{"compound": "monoclinic TaVO5", "space_group": "P21/m", "method": "HSE06", "theoretical energy gap [eV]": 3.3}